| formula | symmetry | system | method | result |
|---|---|---|---|---|
| In₆PAs₄Sb | Pm | - | PET-OMAD-S+D3(BJ) (machine-learned potential) | bulk modulus 57 GPa |
| GaInAl₂N₄ | P4/mmm | at 4 GPa | PET-MAD-S 1.6 (machine-learned potential) | volume 9.6 Å³ per atom |
| LiCr₂InF₈ | I422 | - | PBE+U | largest spin moment on one atom 3.821 μB |
| wurtzite SiGe | - | - | DFT-PBE | shear modulus (Hill average) 55.70 GPa; Young's modulus (Hill average) 133.4 GPa; energy relative to the P-3m1 structure 13.77 meV/atom; Poisson's ratio (Hill average) 0.198; Vickers hardness (empirical estimate) 8.411 GPa |
| HfZr4O10 | I4/mmm | -0.75% biaxial strain in the (001) plane | DFT-PBEsol | mean electron effective mass 0.75 electron masses |
| CuAu-ordered Ga2AsSb | P-4m2 | - | DFT (LDA) | bulk modulus 62 GPa |
| Cs₂PNO₆ | Pm | - | DFT-PBEsol | mean electron effective mass 1.03 electron masses |
| MoSiC₂ | P3m1 | under biaxial strain of +2.4% in the (101̄0) plane | DFT (LDA) | lattice constant c 11.18 Å; density 5.364 g/cm³; mean distance to the nearest neighbour 1.914 Å; shortest distance from C to its first shell of neighbours 1.864 Å; longest distance from C to its first shell of neighbours 2.132 Å; strain normal to the (10-10) plane -1.910 % |